Simulation summary

When ordered In$_{0.75}$Ga$_{0.25}$ (Pm$\bar{3}$m, #221) is calculated with LDA, the density of states within about 0.4 eV of the Fermi level is 0.475 states/eV per atom.
We ran BEEF-vdW on Ni8B3C (P422) and found that its volume is 9 Å³ per atom.
When the (001) face of Co$_{3}$Hf$_{2}$Si$_{4}$ (P2$_{1}$/c, #14) (4.8 Å thick film) is calculated with r2SCAN, the mean distance to the nearest neighbour is 2.318 Å, the distance between the film's outermost nuclei is 4.071 Å and the shortest distance between two atoms is 2.180 Å.
When ScRu3Sn2 (P-3m1) is calculated with r2SCAN (remark: doubtful), the density of states within about 0.4 eV of the Fermi level is 0.468 states/eV per atom.
We ran PBEsol on a neutral cobalt antisite on the rhodium site ($\mathrm{Co_{Rh}}$) in Co$_{4}$NbRh (F$\bar{4}$3m, #216) (24 atoms per supercell) and found that its mean outward shift of the defect site's first shell of neighbours is -0.014 Å and its largest shift of a host atom is 0.021 Å.
When a neutral Ag vacancy in Rh2AgZn3 (Cmmm) (24-atom cell) is calculated with PBEsol, the density of states within about 0.4 eV of the Fermi level is 0.282 states/eV per atom.
We ran r2SCAN+D3(BJ)-ATM+SOC on WMo3Ru12 (P-6m2) and found that its density of states within about 0.4 eV of the Fermi level is 0.966 states/eV per atom.
When CsGaCl3 (P-1) is calculated with r2SCAN-L (remark: doubtful), the hole mass (harmonic mean over directions) is 2.090 m_e.
When the (001) surface of YS2 (P21/c) (11.6 Å film) is calculated with TM (remark: doubtful: it includes the strain energy of another functional's geometry), the surface energy is 0.9 J/m².
We ran HISS on indium substituting for aluminum ($\mathrm{In_{Al}}$) in AlNY$_{3}$ (Pm$\bar{3}$m, #221) (1-in-8 replacement) and found that its density of states within about 0.4 eV of the Fermi level is 0.341 states/eV per atom.
When the (11$\bar{2}$0) face of ordered Mg$_{0.2}$Cd$_{0.8}$S$_{0.6}$Se$_{0.4}$ (R3m, #160) (6.3 Å thick film) is calculated with MS0, the ionization potential is 5.9 eV.
We ran rVV10 on niobium substituting for tantalum ($\mathrm{Nb_{Ta}}$) in SSe$_{7}$Sn$_{3}$Ta (P3m1, #156) (1-in-4 replacement) and found that its substitution energy is -0.2 eV.